Simulation summary

Compound, Functional, Remark, Work of separation [J/m²]
PtCoO₂(011̄2)/NbFeSb(110), r²SCAN+rVV10, this method failed a lab check: work of separation, 3.00